DFT results

1. monoclinic HfO2(001) between TaN(001) electrodes, Hf atom (bonded to 1 H at 1.97 Å and 5 O at 1.99 to 2.26 Å; bonded to the added H; 3.2 Å into the monoclinic HfO2(001) from the electrode's outer plane) at interstitial H (1.8 Å into the monoclinic HfO2(001) from the electrode's outer plane) in a stack: PBEsol ΔSCF on r²SCAN geometries (remark: atoms' shifts narrowly missed their lab check; one small model of the interface; the stack has a lower, rebuilt form; a final state screened by an electron from the metal, up to 1 eV under the poorly screened one; the oxide's binding energies are probably too high) E_B^F(Hf 4f, solid) − E_B^V(Hf 4f, HfF4 gas) -8.05 eV